First-principles data

Crystal & Space group & Functional & Remark & Result \\
\hline
PtN2O2 & R-3m & r²SCAN+D3(BJ) & doubtful & hole eff. mass (directional harmonic avg.) 3.856 m0 \\
LiScSeTe & No. 156 & PBEsol & - & hole eff. mass (directional harmonic avg.) 0.282 m0; elastic stiffness coefficient c$_{11}$ 76.91 GPa; elastic stiffness coefficient c$_{12}$ 26.99 GPa; elastic stiffness coefficient c$_{13}$ 24.35 GPa; elastic stiffness coefficient c$_{33}$ 63.83 GPa \\
Li$_5$PS & No. 123 & PBEsol+D3 & doubtful & hole eff. mass (directional harmonic avg.) 0.439 m0 \\
K$_3$In$_2$Br$_5$ & No. 139 & TASK & - & hole eff. mass (directional harmonic avg.) 0.561 m0 \\
Mg$_2$Zn$_2$STe$_3$ & No. 6 & PBEsol & - & hole eff. mass (directional harmonic avg.) 0.301 m0; G$_{VRH}$ 17.10 GPa; aggregate Young's modulus Y (VRH) 45.47 GPa; Poisson's ratio (Hill) 0.330; longitudinal wave velocity of the polycrystalline aggregate 3.903 km s⁻¹ \\
Li4HgN2 & R-3m & r2SCAN & - & hole eff. mass (directional harmonic avg.) 1.171 m0 \\
Mg$_2$NBr & No. 166 & TASK & doubtful & hole eff. mass (directional harmonic avg.) 0.709 m0 \\
RbK2NaCl4 & P2/m & rev-vdW-DF2 & - & hole eff. mass (directional harmonic avg.) 1.549 m0 \\
InB$_4$N$_5$ & No. 44 & r2SCAN & - & hole eff. mass (directional harmonic avg.) 1.029 m0; G$_{VRH}$ 216.0 GPa; aggregate Young's modulus Y (VRH) 524.5 GPa; Poisson's ratio (Hill) 0.214; longitudinal wave velocity of the polycrystalline aggregate 10.75 km s⁻¹ \\
LiCa$_2$NTe & No. 123 & HLE16 & - & hole eff. mass (directional harmonic avg.) 0.541 m0 \\
NaAgPbCdCl6 & R3 & PBEsol & doubtful & hole eff. mass (directional harmonic avg.) 4.576 m0 \\
YSc$_3$S$_6$ & No. 8 & LDA & - & hole eff. mass (directional harmonic avg.) 0.883 m0 \\
SrPtO$_3$ & No. 74 & mBJ & - & hole eff. mass (directional harmonic avg.) 1.767 m0 \\
TiSi$_3$C$_4$ & No. 25 & MS1 & - & hole eff. mass (directional harmonic avg.) 1.100 m0 \\
Ba$_3$Cu$_2$Cd$_2$As$_4$ & No. 164 & r2SCAN & - & hole eff. mass (directional harmonic avg.) 0.132 m0; G$_{VRH}$ 33.41 GPa; aggregate Young's modulus Y (VRH) 83.02 GPa; elastic stiffness coefficient c$_{11}$ 105.6 GPa; elastic stiffness coefficient c$_{12}$ 32.95 GPa \\
BaIn$_2$P$_2$ & No. 166 & LMBJ & - & hole eff. mass (directional harmonic avg.) 0.192 m0 \\
MgCdZn$_4$Te$_6$ & No. 156 & TASK & - & hole eff. mass (directional harmonic avg.) 0.422 m0 \\
Cs$_2$TiBr$_5$I & No. 107 & LDA & - & hole eff. mass (directional harmonic avg.) 0.665 m0 \\
ScIn$_3$AlN$_5$ & No. 160 & TM & - & hole eff. mass (directional harmonic avg.) 0.490 m0 \\
Sc$_2$H$_2$O$_2$SeS & No. 6 & PBEsol & doubtful & hole eff. mass (directional harmonic avg.) 0.665 m0 \\
HfTiZrNi$_4$Sb$_4$ & No. 82 & PBEsol & - & hole eff. mass (directional harmonic avg.) 0.698 m0; G$_{VRH}$ 67.67 GPa; aggregate Young's modulus Y (VRH) 171.8 GPa; maximum zone-centre vibrational frequency of the computational cell 264.8 cm-1; mixing energy relative to Hf$_2$ZrNi$_4$Sb$_4$ and Ti$_2$ZrNi$_4$Sb$_4$ in the I$\bar{4}$2m structure 2.295 meV per atom; Poisson's ratio (Hill) 0.269 \\
ZnV2O6 & Amm2 & WC & doubtful & hole eff. mass (directional harmonic avg.) 4.342 m0 \\
Rb$_2$ScInBr$_6$ & No. 148 & optPBE-vdW & doubtful & hole eff. mass (directional harmonic avg.) 0.988 m0 \\
Mg$_2$BiSbO$_6$ & No. 148 & SCAN+rVV10 & - & hole eff. mass (directional harmonic avg.) 2.239 m0 \\